DFT results

| formula | symmetry | case | theory | computed largest spacing between adjacent energy levels near the Fermi level [eV] | computed occupied-unoccupied gap [eV] | observed |
|---|---|---|---|---|---|---|
| NaTlO2 | P63/mmc | - | HSE06 | 1.803 | 1.803 | - |
| B3 ZnO | - | Ge replacing Zn (GeZn), substituted fraction x = 1/16 | HSE06 | 1.690 | 0.749 | undoped ZnO (zinc blende, F-43m): band gap 3.27 eV |